Simulation summary

According to PBE+D3(BJ), Nb2Mo2Se7Te in #6 has an E_form of -0.69 eV atom⁻¹. At the PBE level, Mn2FeCo in #123 (remark: doubtful: it includes the strain energy of another functional's geometry) shows an E_form of 0.05 eV atom⁻¹. At the PBE level, Mn5CuSe6 in #148 (remark: not the ground state) shows an E_form of -0.33 eV atom⁻¹. According to r2SCAN, double perovskite barium nickel tungstate has an E_form of -2.65 eV atom⁻¹. At the TPSS level, Co3Pd in #44 (spins ferromagnetic) (remark: doubtful: it includes the strain energy of another functional's geometry) shows an E_form of 0.09 eV atom⁻¹. At the LAK level, LiYAgP2 in #47 (remark: doubtful: it includes the strain energy of another functional's geometry) shows an E_form of -0.65 eV atom⁻¹. At the PBE+D3(BJ) level, In2PAs in #156 shows an E_form of -0.20 eV atom⁻¹. According to PBE+D3(BJ), Ge2SSe3 in P3m1 has an E_form of -0.19 eV atom⁻¹. At the r2SCAN+D3(BJ) level, Mo4Se5S3 in Cm shows an E_form of -0.86 eV atom⁻¹. According to PBE, cobalt metastannate (CoSnO3) in #148 (remark: not the ground state) has an E_form of -1.13 eV atom⁻¹. At the r2SCAN+rVV10 level, Na3In2F5 in #139 (remark: doubtful: it includes the strain energy of another functional's geometry) shows an E_form of -2.48 eV atom⁻¹. According to PET-OMAD-S (machine-learned potential), MoNbSe4 in #187 (remark: doubtful: it includes the strain energy of another functional's geometry) has an E_form of -0.79 eV atom⁻¹.